Q: What does r²SCAN give for Pt on Zn's site in wurtzite ZnO in P63mc (net spin 2 μB at charge +2 and 1 μB at charge +1) (remark: the spin is unsure; from an extrapolated curve; such values missed their lab check)?
A: The relaxation energy (charge +2, from the geometry of charge +1) is 0.56 eV and the Huang Rhys factor (charge +2, from the geometry of charge +1) is 37.

Q: What does DD-RSH-CAM give for interstitial Co in Al7BN8 in Cm (an ordered alloy) (remark: a lower state may be missing; less sure for a partly filled d or f shell; this method missed its lab check)?
A: The transition level above valence band (+2/+1) is 2.00 eV, the transition level below conduction band (+2/+1) is 3.90 eV, the transition level above valence band (+1/0) is 4.06 eV and the transition level below conduction band (+1/0) is 1.83 eV.

Task: estimate the r²SCAN result for Se on As's site next to interstitial H in zinc-blende GaAs in F-43m (net spin 0 μB at charge +2 and 1 μB at charge +1, in a metastable form at charge +1) (remark: one charge is never the lowest (negative U); the pair isn't bound at some charges; such barriers missed their lab check, and real ones can be far lower).
Answer: classical capture barrier from the configuration-coordinate curves (hole capture at charge +1) 0.11 eV

Q: What does PBE0-D3(BJ)/SMD//B3LYP-D4 give for H3PO4-assisted hydrolysis of the Si–N bond in the silicon nitride cluster model Si(OH)3-NHSiF3 in aqueous solution (3 further explicit waters, etchant at 1 mol/L, associative path) (remark: this method missed its lab check; in ωB97M-V/SMD it lies below a neighboring minimum, so is no barrier from that side)?
A: The Gibbs energy of the second transition state relative to the separated reactants (H transfer, 25 °C) is 49.8 kJ/mol and the Gibbs energy of the third transition state relative to the separated reactants (Si-N breaks, 25 °C) is 45.7 kJ/mol.

Task: estimate the rev-vdW-DF2 result for (CH3)3CNH2 on the (0001) surface of ruthenium precovered with 9.8 oxygen atoms per nm² (1.02 nm² cell).
Answer: shortest bond from adsorbate N to surface Ru 2.25 Å, longest C-C bond length within the adsorbate 1.54 Å and C-N bond length within the adsorbate 1.52 Å

Task: estimate the DD-PBE0 on HSE06 geometries result for Cr_Ge in rutile GeO2 (charge +1, spin 1/2, about D2h symmetry, nucleus: Ge with 6 O at 1.86 to 1.90 Å, 2.89 Å from the atom with the most spin, mean of 2 alike).
Answer: quadrupole coupling eQVzz/h of ⁷³Ge 14.6 MHz and net spin on the atom (in its Voronoi cell) 0.011 electrons

Q: What does r2SCAN molecular dynamics give for the recoil ejection of As from the surface of clean In0.5Ga0.5As(110) (kick 25° from the outward normal at a random open azimuth to the As atom, which has 2 As-In and 1 As-Ga bonds to the surface and is outermost, 1.46 nm² cell at 0 K, one trajectory after a recoil of 7.719 eV)?
A: The kinetic energy of the As along the normal (at 156.65 fs) is 0.60 eV, the kinetic energy of the As along the normal (at 197.37 fs) is 0.42 eV and the kinetic energy of the As along the normal (at 252.64 fs) is 0.30 eV.

Q: What does PBEsol ΔSCF on r2SCAN+rVV10 geometries give for an N atom (in C4H12HfN2; bonded to 2 C and Hf) of the adsorbed product of the step Hf(NMe2)3* → Hf(NMe2)2* + NMe2* (earlier: Hf(NMe2)4 dissociates at its bond to NMe2) on pristine (101) facet of anatase TiO2 (coverage 0.86 per nm²) (remark: its lab check passed, but had no case like this; the product may have lower forms)?
A: The core-level N 1s binding energy (from the vacuum level of the adsorbate-free surface, calibrated to one measured line) is 403.14 eV.

Task: estimate the LDA result for GaN in the flat-layer P6_3/mmc-type hexagonal structure (planarity imposed), with Ca on 8.33% and Si on 8.33% of cation sites (clamped to the wurtzite phase's (0001) plane at 0% biaxial strain, one quasi-random Ga40Ca4Si4N48 cell) (remark: not checked against measurements).
Answer: energy relative to the wurtzite film 536.4 meV per formula unit

Q: What does HSE06 give for P_i in bixbyite Sc2O3 (in the lowest form on its migration path) (remark: a rival form or path lies close; not checked against measurements)?
A: The relaxation volume (charge -1, Fermi level at the valence band top) is 17.9 Å³ and the relaxation volume (charge -1, Fermi level at the conduction band bottom) is 16.6 Å³.

Task: estimate the r²SCAN result for a Zn atom (bonded to 4 O; 3.35 Å from the defect) at an O vacancy holding two H (charge +2; as one H on metal and a hydroxyl; the missing O was bonded to 4 In; nearest metals In at 2.2 Å, In at 2.2 Å, In at 2.5 Å, Zn at 3.0 Å and In at 3.1 Å) in amorphous indium gallium zinc oxide with an atomic ratio of In:Ga:Zn = 2:1:3 (remark: not checked against measurements; a learned potential made the glass; includes a lasting rearrangement of the glass; without the cell's charged background, about 0.2 eV higher per unit of positive charge; with the core hole its sign may differ).
Answer: initial-state Zn 1s binding-energy shift (relative to its element's mean in the defect-free film) 0.07 eV and initial-state Zn 1s binding-energy shift (relative to the same atom without the defect) 0.07 eV

Task: estimate the rev-vdW-DF2 result for the reaction Si2H6* + F* → SiH3SiH2* + HF* on Ru/Si-terminated CsCl-type RuSi(110) precovered with 12.3 F per nm² (0.97 nm² cell) (remark: this method missed its lab check on clean surfaces' barriers; the surface itself rearranges; the layer rearranges into a lower form than its reference; a pose with a barely broken bond is lower; an adsorbate has partly split; an adsorbed state may be short-lived; the layer has a lower arrangement that the search missed; may include a further rebuilding of the surface; only an estimate, as no saddle converged).
Answer: reverse activation barrier from the separately adsorbed products 1.25 eV

Task: estimate the RPBE//rev-vdW-DF2 result for adsorbed Al(C2H5)2Br on the Al-terminated ZrAl3(110) slab in the D0₂₃ structure (remark: the same calculation in rev-vdW-DF2 missed its lab check; some starts fell apart, so it may be short-lived).
Answer: adsorption energy (negative if bound) -0.53 eV and formation energy (against Al(s), HBr(g), CH4(g) and H2(g)) 1.60 eV

Task: estimate the r²SCAN result for bismuth diffusion via vacancies in Nb2N in P-31m, trigonal (on Nb's site, paired with a vacancy of Nb) (remark: this method missed its lab check).
Answer: activation energy of diffusion at a fixed vacancy concentration 2.53 eV

Task: estimate the HSE06 result for Fe on Zr's site in monoclinic ZrO2 in P21/c (net spin 4 μB at charge 0 and 5 μB at charge -1) (remark: the spin is unsure; such energies were too low in their lab check).
Answer: vertical emission energy if radiative (electron capture at charge 0) 3.25 eV

Q: What does LAK on r2SCAN geometries give for a Zn atom (bonded to 4 O; to 5 O without the defect; 2.42 Å from the defect) at interstitial H (charge -1; as a hydroxyl; nearest metals Zn at 2.4 Å, Zn at 2.5 Å, Zn at 2.7 Å, Zn at 2.8 Å and In at 2.8 Å) in non-crystalline In-Zn oxide of metal composition In:Zn = 1:5 (remark: such values missed their lab check; a learned potential made the glass; it may ionize in a larger cell; metals trap two of the electrons, and in HSE06 such forms are almost never as stable as charge +1; includes a lasting rearrangement of the glass)?
A: The quadrupole coupling C_Q of ⁶⁷Zn is 20.0 MHz.

Q: What does BEEF-vdW on rev-vdW-DF2 geometries give for an ordered monolayer of the aminosilane C11H19NSi (O-H* + R-SiMe2(NMe2) → O-SiMe2R* + HNMe2, R = benzyl) on OH-terminated 4H-SiC(0001), one OH per outermost Si atom (3.05 molecules per nm², 2 per cell) (remark: not checked against measurements; on the hexagonally stacked one of this polytype's two terraces)?
A: The reaction energy per molecule (from the uncoated surface and the gas, negative if favourable) is -0.17 eV.

Q: What does LAK on r2SCAN geometries give for an O atom (bonded to 3 Ga; 3.94 Å from the defect) at interstitial H (charge -1; as a hydroxyl; nearest metals Ga at 2.4 Å, Ga at 2.5 Å, Ga at 2.6 Å, Ga at 2.8 Å and Zn at 3.0 Å) in non-crystalline Ga-Zn oxide of metal composition Ga:Zn = 2:1 (remark: such values missed their lab check; a learned potential made the glass; metals trap two of the electrons; includes a lasting rearrangement of the glass)?
A: The quadrupole coupling C_Q of ¹⁷O is 6.11 MHz.

Task: estimate the PBEsol ΔSCF on r2SCAN+rVV10 geometries result for an O atom (bonded to 2 Si of the surface; one of 2 alike) of reacted O2 (split into 2 × O (on Si)) on Si0.5Ge0.5(100)-(2×1) slab whose dimer atoms each carry one Cl (coverage 0.82 per nm²) (remark: not checked against measurements; one random arrangement of the alloy; other products may be lower).
Answer: core-level O 1s binding-energy shift (relative to O bonded to 2 H in gaseous H2O) -2.78 eV

Task: estimate the HSE06 on r2SCAN geometries result for an O atom (bonded to 2 In, 1 Ga and 1 Zn; 3.78 Å from the defect) at an O vacancy (charge +2; the missing O was bonded to 2 In and 2 Zn; nearest metals Zn at 2.1 Å, In at 2.2 Å, In at 2.3 Å, Zn at 2.5 Å and Ga at 2.7 Å) in amorphous InGaZnO4 (cooled at 3 K/ps) (remark: such values missed their lab check; a learned potential made the glass; includes a lasting rearrangement of the glass).
Answer: quadrupole coupling C_Q of ¹⁷O 2.29 MHz

Task: estimate the r²SCAN result for an O atom (bonded to 1 In and 3 Ga; 2.38 Å from the defect) at an O vacancy holding two H (charge 0; as two H on metals; the missing O was bonded to 1 In and 2 Ga; nearest metals Ga at 2.0 Å, Ga at 2.2 Å, In at 2.3 Å, Ga at 2.8 Å and Ga at 3.5 Å) in non-crystalline In-Ga oxide of metal composition In:Ga = 1:2 (remark: not checked against measurements; a learned potential made the glass; with the core hole its sign may differ).
Answer: initial-state O 1s binding-energy shift (relative to its element's mean in the defect-free film) 0.09 eV and initial-state O 1s binding-energy shift (relative to the same atom without the defect) 0.03 eV

Task: estimate the r²SCAN result for (100) cleavage of IrSi in Pnma, orthorhombic (MnP-type structure, axes b < a < c) (remark: this method missed its lab check; leaves out plastic flow and lattice trapping).
Answer: Griffith mode-I fracture toughness (lowest over the crack front's directions) 1.33 MPa m^0.5 and Griffith mode-I fracture toughness (highest over the crack front's directions) 1.41 MPa m^0.5

Task: estimate the RPBE at r2SCAN's lattice result for Al_Ga–N_i in GaN (charge 0, C1 symmetry, local vibrational mode: the highest of 6, mainly a stretch of N-N).
Answer: harmonic wavenumber 1207 cm-1

Q: What does PBEsol give for a single Fe adatom on monolayer MoSe2 (unreacted with the surface) (remark: the same calculation in r2SCAN+rVV10 missed its lab check)?
A: The binding energy against the free atom (positive if bound) is 2.40 eV.